orthorhombic IrNbSi (Pnma); DFT (r2SCAN); magnetic moment 0.0 Bohr magnetons per atom
tetragonal Os2P2Th (I4/mmm); DFT (r2SCAN); formation enthalpy -0.8 eV/atom
orthorhombic P2PtRb2 (Cmcm); r2SCAN+rVV10; D_calc 5.04 g cm⁻³; energy above the convex hull of competing phases -6 meV/atom; cohesive energy 3.60 eV/atom
orthorhombic barium monogermanide (Cmcm); isotropic Eliashberg theory in PBEsol; isotropic Migdal–Eliashberg critical temperature 0.0 K
tetragonal B2BaS4 (I422), temperature: 300; Boltzmann equation in r2SCAN+rVV10; average lattice thermal conductivity at 300 K from the Boltzmann transport equation with r2SCAN 8.99 W/m-K
tetragonal indium(III) sulfide (I41md); hybrid DFT (HSE06); magnetic moment 0.0 Bohr magnetons per atom
tetragonal CuNdOTe (P4/nmm), temperature: 600, doping: 20; scattering in proportion to the density of states in r2SCAN with spin-orbit coupling; Seebeck coefficient at 600 K and an electron concentration of 10²⁰ cm⁻³ with a scattering rate proportional to the density of states -275 μV/K; Seebeck coefficient α at 600 K for 10²⁰ cm⁻³ hole doping with relaxation time τ ∝ 1/DOS 110 μV/K
monoclinic Ga2Mg2O5 (C2/m); DFT (r2SCAN); magnetic moment 0.0 Bohr magnetons per atom
rhombohedral BiCuSe2 (R-3m); hybrid DFT (HSE06); volume per atom 23 Å3/atom
Ba2SbI (R-3m); r2SCAN+rVV10; pressure coefficient of the mean refractive index 58.06 10⁻³ per GPa; maximum stress-optic coefficient 17.88 per TPa; highest AO figure of merit for longitudinal acoustic waves 164.4 10⁻¹⁵ s³/kg
rhombohedral B2Li2Mg (R-3m); r2SCAN+rVV10; volume per atom 13 Å3/atom
hexagonal CaGa2N2 (P63/mmc); DD-r2SCANH with spin-orbit coupling; offset of the lowest direct gap above the band gap computed with DD-r²SCANH 0.00 eV